Compound  System  Method  Remark  Dissociation energy at 0 K [eV]
dissociation of gaseous MoF6⁺ into MoF5 and F⁺  -  ωB97M-V//ωB97X-D3(BJ)  not checked against measurements  7.45
gas-phase dissociation AlH(tBu)⁻ → AlH + tBu⁻  -  ωB97M-V//ωB97X-D3(BJ)  not checked against measurements  2.57
the gas-phase dissociation IrO2F⁻ → IrOF⁻ + O  -  ωB97M-V//ωB97X-D3(BJ)  not checked against measurements  4.33
gas-phase dissociation OEt⁺ (rearranged) → HCHO + CH3⁺  parent molecule: ethoxyl radical  ωB97M-V//ωB97X-D3(BJ)  not checked against measurements  4.06
gas-phase dissociation MoH2Cl3⁺ (rearranged) → MoH2Cl2⁺ (rearranged) + Cl  -  ωB97M-V//ωB97X-D3(BJ)  not checked against measurements; a ground state's spin is unsure  3.50
the gas-phase dissociation NbO(OH)⁻ → NbO⁻ + OH  -  ωB97M-V//ωB97X-D3(BJ)  not checked against measurements; a ground state's spin is unsure  4.61
the gas-phase dissociation Ti(NCO)4⁻ → Ti(NCO)3 + NCO⁻  -  ωB97M-V//ωB97X-D3(BJ)  not checked against measurements  3.56
reaction SeO(OH)2⁺(g) → SeO(OH)⁺(g) + OH(g)  -  ωB97M-V//ωB97X-D3(BJ)  not checked against measurements  1.39